Calculations on tetragonal Pd₃VTi₄ (P4/mmm) with HSE06 yield a density of states within about 0.2 eV of the Fermi level of 0.829 states/eV per atom.
Calculations on neutral antisite Ti on the Cu sublattice in tetragonal CuWTi₂ (P4/mmm) (supercell size: 32 atoms) with r2SCAN yield a density of states within about 0.4 eV of the Fermi level of 0.965 states/eV per atom.
With r2SCAN, we obtain for neutral antisite Hf on the Ga sublattice in rhombohedral GaHf₂C (R3m) (supercell size: 28 atoms) (remark: doubtful: the result may have an error that comes from the set-up or the analysis) a mean outward shift of the defect site's first shell of neighbours of -0.025 Å.
With vdW-DF-C09, we obtain for a Br substitutional on S in monoclinic Ag₃SF₂ (C2/m) (1 in every 5 substituted) a density of states within about 0.4 eV of the Fermi level of 0.295 states/eV per atom.
Calculations on KLi2NiO2 (I4/mmm) with r2SCAN yield a spin polarisation near the Fermi level of -99.99 % and a largest spin moment on one atom of 0.776 μB.
With HSE06, we obtain for tetragonal ordered Sn₀.₈Ge₀.₂Te (100) (I4) (thickness t = 14.7 Å) a mean distance to the nearest neighbour of 2.901 Å, a distance between the film's outermost nuclei of 13.86 Å and a shortest distance between two atoms of 2.687 Å.
With vdW-DF-C09, we obtain for Heusler InNi₂Zr (110) (thickness t = 8.8 Å) (remark: doubtful: it includes the strain energy of another functional's geometry) a surface energy of 2.03 J/m2.
With r2SCAN, we obtain for tetragonal CoTi₄Zr (110) (P4/mmm) (thickness t = 8.3 Å) (remark: doubtful) a net magnetic moment of 0.00 μB/atom.
Calculations on Ga substituting for Co in RhCoAl2 (Fm-3m) (1 in 8) with PBEsol yield a substitution energy of 2.07 eV.
Calculations on Cu8Ge (I4/mmm) with PBEsol yield an elastic constant C33 of 197.2 GPa, an elastic constant C44 of 75.84 GPa, a Poisson's ratio (Hill average) of 0.364, a longitudinal speed of sound in a polycrystal of 4.946 km/s, a transverse speed of sound in a polycrystal of 2.284 km/s and an elastic Debye temperature of 337.4 K.
With B1WC, we obtain for a Sb substitutional on As (site 2 of 3) in rhombohedral Ga₆InAs₇ (R3) (1 in every 14 substituted) a calculated widest gap near the Fermi level of 0.975 eV and a calculated gap between filled and empty levels of 0.975 eV.
With r2SCAN, we obtain for a slab model of the (110) surface of Al₅RhRu₄ (slab thickness ca. 9 Å, Miller indices {310} in the underlying cubic lattice, Pt substitution at the outermost Al positions) a work function of 4.83 eV.